Calculated properties

compound	case	method	remark	result
a-Si3N4 with an areal density of 4.3 per nm² for NH2 and 4.3 per nm² for NH	bis(cyclopentadienyl)cobalt adsorbed, slab cell with a surface area of 1.16 nm²	transition-state theory on r2SCAN+rVV10	not checked against measurements; one patch of a glass that a learned potential made; the slab has a lower form	Arrhenius parameter Ea of molecular desorption at 250 °C 0.62 eV; lg(A/s⁻¹) for desorption of the undissociated molecule, T = 250 °C 16.9; log10 of the rate coefficient for molecular desorption in s⁻¹ at 150 °C 9.4; log10 of the rate coefficient for molecular desorption in s⁻¹ at 250 °C 10.9; log10 of the rate coefficient for molecular desorption in s⁻¹ at 350 °C 11.8; log10 of the rate coefficient for molecular desorption in s⁻¹ at 450 °C 12.5
amorphous Al2O3 with 7.2 OH/nm²	dicarbonyl(methylcyclopentadienyl)(nitrosyl)molybdenum adsorbed, slab cell with a surface area of 1.11 nm²	transition-state theory on optB88-vdW//r2SCAN+rVV10	not checked against measurements; one patch of a glass that a learned potential made; the slab has a lower form	Arrhenius parameter Ea of molecular desorption at 250 °C 1.11 eV; log10 of the rate coefficient for molecular desorption in s⁻¹ at 150 °C 5.2; log10 of the rate coefficient for molecular desorption in s⁻¹ at 250 °C 7.7; log10 of the rate coefficient for molecular desorption in s⁻¹ at 350 °C 9.4; log10 of the rate coefficient for molecular desorption in s⁻¹ at 450 °C 10.6
amorphous HfO2 with 6.7 OH/nm²	ethanethiol adsorbed, slab cell with a surface area of 1.19 nm²	transition-state theory on r2SCAN+rVV10	not checked against measurements; one patch of a glass that a learned potential made	Arrhenius parameter Ea of molecular desorption at 250 °C 0.84 eV; lg(A/s⁻¹) for desorption of the undissociated molecule, T = 250 °C 16.9; log10 of the rate coefficient for molecular desorption in s⁻¹ at 150 °C 6.8; log10 of the rate coefficient for molecular desorption in s⁻¹ at 250 °C 8.7; log10 of the rate coefficient for molecular desorption in s⁻¹ at 350 °C 10.0; log10 of the rate coefficient for molecular desorption in s⁻¹ at 450 °C 10.9
amorphous SiO2 with 4.1 OH/nm²	tricarbonyl(cycloheptatriene)molybdenum adsorbed, slab cell with a surface area of 1.45 nm²	transition-state theory on optB88-vdW//r2SCAN+rVV10	not checked against measurements; one patch of a glass that a learned potential made; the slab has a lower form	Arrhenius parameter Ea of molecular desorption at 250 °C 1.28 eV; log10 of the rate coefficient for molecular desorption in s⁻¹ at 150 °C 4.0; log10 of the rate coefficient for molecular desorption in s⁻¹ at 250 °C 6.9; log10 of the rate coefficient for molecular desorption in s⁻¹ at 350 °C 8.8; log10 of the rate coefficient for molecular desorption in s⁻¹ at 450 °C 10.2
bare W(110)	tetrakis(dimethylamido)hafnium adsorbed on a full inhibitor layer of trimethoxy(propyl)silane (bound by Si(nPr)(OMe)3 → SiC5H13O2* + CH2O* + ½ H2; 2.0 per nm²), less one molecule per cell,, 1.48 nm² cell	transition-state theory on rev-vdW-DF2//r2SCAN+rVV10	not checked against measurements; the reference layer relaxed to a lower form; with estimated vibrations	Arrhenius parameter Ea of molecular desorption at 250 °C 1.63 eV; log10 of the rate coefficient for molecular desorption in s⁻¹ at 150 °C 4.2; log10 of the rate coefficient for molecular desorption in s⁻¹ at 250 °C 8.0; log10 of the rate coefficient for molecular desorption in s⁻¹ at 350 °C 10.5
pristine Ru(0001)	(cyclopentadienyl)tris(dimethylamido)hafnium adsorbed on a full inhibitor layer of hexafluoroacetylacetone (enol) (bound by Hhfac → C5HO2F6* + ½ H2; 2.5 per nm²), less one molecule per cell,, slab cell with a surface area of 1.57 nm²	transition-state theory on rev-vdW-DF2//r2SCAN+rVV10	not checked against measurements; with estimated vibrations	Arrhenius parameter Ea of molecular desorption at 250 °C 2.23 eV; log10 of the rate coefficient for molecular desorption in s⁻¹ at 150 °C -2.7; log10 of the rate coefficient for molecular desorption in s⁻¹ at 250 °C 2.4; log10 of the rate coefficient for molecular desorption in s⁻¹ at 350 °C 5.8
amorphous TiO2 with 4.1 OH/nm²	MoO2Br2 adsorbed, slab cell with a surface area of 1.46 nm²	transition-state theory on optB88-vdW//r2SCAN+rVV10	not checked against measurements; one patch of a glass that a learned potential made	Arrhenius parameter Ea of molecular desorption at 250 °C 1.09 eV; log10 of the rate coefficient for molecular desorption in s⁻¹ at 150 °C 5.5; log10 of the rate coefficient for molecular desorption in s⁻¹ at 250 °C 8.0; log10 of the rate coefficient for molecular desorption in s⁻¹ at 350 °C 9.7; log10 of the rate coefficient for molecular desorption in s⁻¹ at 450 °C 10.9
bare Mo(110)	octylphosphonic acid adsorbed, 1.54 nm² cell	transition-state theory on rev-vdW-DF2//r2SCAN+rVV10	this method missed its lab check on desorption; crowded by its periodic images	Arrhenius parameter Ea of molecular desorption at 250 °C 2.17 eV; log10 of the rate coefficient for molecular desorption in s⁻¹ at 150 °C -5.3; log10 of the rate coefficient for molecular desorption in s⁻¹ at 250 °C -0.3; log10 of the rate coefficient for molecular desorption in s⁻¹ at 350 °C 3.1; log10 of the rate coefficient for molecular desorption in s⁻¹ at 450 °C 5.4